{"compound": "N vacancy near the Si₃N₄/polar-GaN interfaces", "system": "a-Si₃N₄/GaN(0001̄) N-face, interface 2, 4.0 Å into the a-Si₃N₄, site bonded to 3 Si, E_F = E_VBM(GaN), N₂ molecule reference", "method": "hybrid DFT (HSE06)", "remark": "one site in one model; the defect moves or rebonds away from this site; not checked against measurements", "formation energy (q = -1) [eV]": 5.47}
{"compound": "CCHCHCHCCH₂CH₂CHO/Rh(111) adsorption system", "method": "RPBE//rev-vdW-DF2", "remark": "the same calculation in rev-vdW-DF2 missed its lab check; some starts fell apart, so it may be short-lived", "formation energy w.r.t. CH₄(g) + H₂O(g) + H₂(g) [eV]": 10.55}
{"compound": "N_O in a-InGaZnO₄", "system": "O site, original bond lengths 1.96 Å (Zn), 2.03 Å (In), 2.08 Å (In), Fermi energy at the CBM, relative to ½N₂ and ½O₂", "method": "DD-PBE0", "remark": "a learned potential made the glass; not checked against measurements, and a related check on crystals missed; one site in one model", "defect formation energy, q = +1 [eV]": 6.26, "defect formation energy, q = -1 [eV]": 3.84}
{"compound": "SiCH₃/W(110) adsorption system", "method": "RPBE//rev-vdW-DF2", "remark": "the same calculation in rev-vdW-DF2 missed its lab check", "formation energy w.r.t. CH₄(g) + SiH₄(g) + H₂(g) [eV]": -1.12}
{"compound": "OSiO adsorbate on NbSi₂(101̄2), Si-terminated", "method": "RPBE//rev-vdW-DF2", "remark": "the same calculation in rev-vdW-DF2 missed its lab check", "formation energy w.r.t. H₂O(g) + SiH₄(g) + H₂(g) [eV]": -1.53}
{"compound": "interstitial N₂ in an amorphous In–Ga–Zn oxide with atomic ratio In:Ga:Zn = 1:1:4", "system": "at the edge of a void, where it stays intact as N₂ at net charge 0, neither N attached to a metal, electron chemical potential at the CBM, N₂ gas reservoir", "method": "hybrid DFT (HSE06)", "remark": "a learned potential made the glass; not checked against measurements; without dispersion; one site in one model", "defect formation energy, q = 0 [eV]": 1.24}
{"compound": "CHCCHCCH/Ru(0001) adsorption system", "method": "RPBE//rev-vdW-DF2", "remark": "the same calculation in rev-vdW-DF2 missed its lab check", "formation energy relative to CH₄(g) and H₂(g) [eV]": 6.33}
{"compound": "O-site N dopant in amorphous InGaZnO (In/Ga/Zn = 1/2/1)", "system": "original site bonds O–Ga 1.84 Å, O–Zn 1.92 Å, O–In 2.10 Å, E_F = E_CBM, chemical potentials from ½N₂ and ½O₂", "method": "DFT (r2SCAN)", "remark": "a learned potential made the glass; not checked against measurements, and a related check on crystals missed; one site in one model; includes a lasting rearrangement of the glass", "defect formation energy, q = -1 [eV]": 4.18}
{"compound": "interstitial Cl in amorphous In-Ga oxide (In:Ga = 1:5)", "system": "at a site where it rests at charge -1 as a chloride ion, with Cl bonded to Ga at 2.51 Å, In at 2.64 Å, Fermi level at the conduction band minimum, against ½Cl2", "method": "HISS", "remark": "a learned potential made the glass; not checked against measurements; one site in one model", "defect formation energy, q = -1 [eV]": -1.13}
{"compound": "interstitial carbon near the 4H-SiC(11̄00)/SiO₂ interface", "system": "0.2 Å into the 4H-SiC from interface 1, bonded to 1 C + 1 O at charge +2, bonded to 1 C + 1 O + 1 Si at charge -4, Fermi level at the VBM of 4H-SiC, against graphite", "method": "hybrid DFT (HSE06)", "remark": "one site in one model; includes a wider rearrangement of the stack; not converged with the cell's size; an unsure charge correction; its depth differs with its charge; not checked against measurements", "formation energy (q = -3) [eV]": 8.46, "formation energy (q = -4) [eV]": 11.85}
{"compound": "Mo(CH2CHCH)Cp(CO)2 adsorbed on Mo(110)", "method": "r2SCAN+rVV10//rev-vdW-DF2", "remark": "the same calculation in rev-vdW-DF2 missed its lab check", "formation energy relative to Mo(s), CH₄(g), H₂O(g) and H₂(g) [eV]": 8.01}
{"compound": "H at an O vacancy site in amorphous Ga Zn oxide with Ga and Zn in the atomic ratio 2:1", "system": "site mean, E_F set to the CBM, μ values = ½E(O₂) and ½E(H₂)", "method": "hybrid DFT (HSE06)", "remark": "a learned potential made the glass; not checked against measurements", "defect formation energy, q = +1 [eV]": 3.92}
{"compound": "adsorbed CHNH on Al/Ni-terminated NiAl(110)", "method": "optB88-vdW//rev-vdW-DF2", "remark": "the same calculation in rev-vdW-DF2 missed its lab check", "formation energy w.r.t. CH₄(g) + NH₃(g) + H₂(g) [eV]": 1.47}
{"compound": "O vacancy near the interface of a-HfO₂ on ML WS₂", "system": "site with bonds to 3 Hf in the amorphous HfO₂ layer, 3.2 Å from interface 1, E_F at the top of the monolayer WS₂ valence band, with respect to O₂ molecules", "method": "r2SCAN+rVV10", "remark": "one site in one model; a lower structure may be missing; not checked against measurements", "formation energy (q = +2) [eV]": 2.86}
{"compound": "CH₃C(CH)CH₂/Cu(111) adsorption system", "method": "r2SCAN+rVV10//rev-vdW-DF2", "remark": "the same calculation in rev-vdW-DF2 missed its lab check", "formation energy relative to CH₄(g) and H₂(g) [eV]": 4.30}
{"compound": "cyclo[CCCHCHCH] adsorbed on Mo/Si-terminated tetragonal MoSi2(110)", "method": "rev-vdW-DF2", "remark": "this method missed its lab check", "formation energy relative to CH₄(g) and H₂(g) [eV]": 4.70}